Simulation summary

Q: What does r²SCAN give for Nb3Mo2Ir [Cmmm]?
A: The R(450 nm) is 58 %, the R(550 nm) is 66 %, the R(633 nm) is 69 % and the R(650 nm) is 69 %.

Task: estimate the r²SCAN result for YAg7Ga5 [Imm2].
Answer: volume-specific absorption cross-section σ_abs/V of a small sphere in H₂O (400–700 nm) 14 μm²/μm³ and volume-specific absorption cross-section σ_abs/V of a small sphere in H₂O (700–1350 nm) 3.0 μm²/μm³